At the PBEsol on HSE06 geometries level, the mean line of the regular N atoms inside the amorphous Si3N4 in a stack of Si3N4 on the polar faces of GaN (remark: one small model of the interface) shows a standard deviation over atoms of the initial-state N 1s shift of 0.32 eV.